When SeAsPO6F2 in P3 is calculated with LAK (remark: doubtful: it includes the strain energy of another functional's geometry), the enthalpy of mixing ΔH_mix from the P-3 end members SeP2O6F2 and SeAs2O6F2 is 1.116 meV/atom.